Simulation summary

| Crystal | Symmetry | Method | Result |
|---|---|---|---|
| PdMnSrAs₂ | No. 119 | r2SCAN | number of electrons in occupied 4p states per As atom 4.1; normalized first moment of the occupied As 4p projected density of states about EF -3.41 eV |
| HfTiPd2Sn2 | Pm | r2SCAN | number of electrons in occupied 5s states per Sn atom 1.4; occupied Sn 5s band centre relative to the VBM -7.68 eV; number of electrons in occupied 5p states per Sn atom 3.1; occupied Sn 5p band centre relative to the VBM -2.62 eV |
| CdPbCs₂Br₆ | No. 225 | r²SCAN+rVV10 | number of electrons in occupied 5p states per Cs atom 6.0; occupied Cs 5p band centre relative to the VBM -7.41 eV; number of electrons in occupied 6s states per Pb atom 2.0; occupied Pb 6s band centre relative to the VBM -6.58 eV; number of electrons in occupied 6p states per Pb atom 1.4; number of electrons in occupied 4d states per Cd atom 10 |
| AlCrV₄ | No. 12 | r2SCAN | number of electrons in occupied 3d states per V atom 4.0; normalized first moment of the occupied V 3d projected density of states about EF -1.58 eV; number of electrons in occupied 3d states per Cr atom 5.1; normalized first moment of the occupied Cr 3d projected density of states about EF -1.91 eV; number of electrons in occupied 3p states per Al atom 2.6; normalized first moment of the occupied Al 3p projected density of states about EF -2.88 eV |
| Ga₂MgBa₅ | No. 140 | r2SCAN | number of electrons in occupied 5p states per Ba atom 6.0; normalized first moment of the occupied Ba 5p projected density of states about EF -14.41 eV; number of electrons in occupied 4s states per Ga atom 1.5; normalized first moment of the occupied Ga 4s projected density of states about EF -5.55 eV; number of electrons in occupied 4p states per Ga atom 3.1; normalized first moment of the occupied Ga 4p projected density of states about EF -1.08 eV |
| HoSeO₃F | No. 14 | r2SCAN | number of electrons in occupied 2p states per F atom 5.6; occupied F 2p band centre relative to the VBM -3.44 eV |
| PdBF₅ | No. 85 | r2SCAN | number of electrons in occupied 4d states per Pd atom 8.2; occupied Pd 4d band centre relative to the VBM -1.81 eV; number of electrons in occupied 2p states per B atom 0.8; occupied B 2p band centre relative to the VBM -7.37 eV; number of electrons in occupied 2p states per F atom 5.6; occupied F 2p band centre relative to the VBM -4.69 eV |
| RuMnBiO₆ | No. 102 | r²SCAN+U | number of electrons in occupied 6s states per Bi atom 1.3; normalized first moment of the occupied Bi 6s projected density of states about EF -9.37 eV; number of electrons in occupied 6p states per Bi atom 1.1; normalized first moment of the occupied Bi 6p projected density of states about EF -5.61 eV; number of electrons in occupied 3d states per Mn atom 4.9; normalized first moment of the occupied Mn 3d projected density of states about EF -4.32 eV |
| Ga₄Ir₂CoLa | No. 166 | r2SCAN | number of electrons in occupied 5d states per Ir atom 8.1; normalized first moment of the occupied Ir 5d projected density of states about EF -2.89 eV; number of electrons in occupied 4s states per Ga atom 1.1; normalized first moment of the occupied Ga 4s projected density of states about EF -7.16 eV; number of electrons in occupied 4p states per Ga atom 2.1; normalized first moment of the occupied Ga 4p projected density of states about EF -3.83 eV |
| Ni₂Y₆Te | No. 71 | r2SCAN | number of electrons in occupied 4d states per Y atom 2.1; normalized first moment of the occupied Y 4d projected density of states about EF -1.61 eV; number of electrons in occupied 3d states per Ni atom 8.8; normalized first moment of the occupied Ni 3d projected density of states about EF -2.08 eV; number of electrons in occupied 5s states per Te atom 1.7; normalized first moment of the occupied Te 5s projected density of states about EF -12.72 eV |
| CuAuNb2S4 | P-3m1 | r2SCAN | number of electrons in occupied 3d states per Cu atom 9.7; occupied Cu 3d band centre relative to the VBM -2.72 eV; number of electrons in occupied 5d states per Au atom 9.6; occupied Au 5d band centre relative to the VBM -4.04 eV; number of electrons in occupied 4d states per Nb atom 4.2; occupied Nb 4d band centre relative to the VBM -3.20 eV |
| AmHg2Cd | Fm-3m | r2SCAN | number of electrons in occupied 6d states per Am atom 3.0; normalized first moment of the occupied Am 6d projected density of states about EF -2.65 eV; number of electrons in occupied 5f states per Am atom 6.8; normalized first moment of the occupied Am 5f projected density of states about EF -0.63 eV; number of electrons in occupied 5d states per Hg atom 9.9; normalized first moment of the occupied Hg 5d projected density of states about EF -7.59 eV |
| Sb₃SCl₇ | No. 8 | r²SCAN+rVV10 | number of electrons in occupied 5s states per Sb atom 1.9; occupied Sb 5s band centre relative to the VBM -7.26 eV; number of electrons in occupied 5p states per Sb atom 2.1; number of electrons in occupied 3p states per S atom 4.5; occupied S 3p band centre relative to the VBM -2.07 eV; number of electrons in occupied 3p states per Cl atom 5.4 |
| Sn₃Ba₂Ge₂ | No. 12 | r2SCAN | number of electrons in occupied 5p states per Ba atom 6.0; normalized first moment of the occupied Ba 5p projected density of states about EF -13.94 eV; number of electrons in occupied 5s states per Sn atom 1.6; normalized first moment of the occupied Sn 5s projected density of states about EF -6.78 eV; number of electrons in occupied 5p states per Sn atom 2.8; normalized first moment of the occupied Sn 5p projected density of states about EF -2.42 eV |
| La14Co3Au6 | P3m1 | r2SCAN | number of electrons in occupied 5d states per La atom 2.3; normalized first moment of the occupied La 5d projected density of states about EF -1.55 eV; number of electrons in occupied 4f states per La atom 0.2; normalized first moment of the occupied La 4f projected density of states about EF -1.57 eV; number of electrons in occupied 3d states per Co atom 7.9; normalized first moment of the occupied Co 3d projected density of states about EF -1.70 eV |
| NpMg₂AgO₆ | No. 146 | r2SCAN | number of electrons in occupied 4d states per Ag atom 9.8; occupied Ag 4d band centre relative to the VBM -1.69 eV; number of electrons in occupied 6d states per Np atom 1.7; occupied Np 6d band centre relative to the VBM -4.43 eV; number of electrons in occupied 5f states per Np atom 3.5; occupied Np 5f band centre relative to the VBM -2.50 eV |